First-principles data

BaMn3As3 (P63/m), (0001) surface, 10.2 Å film
functional: GGA-PBEsol
work function Φ: 4.0 eV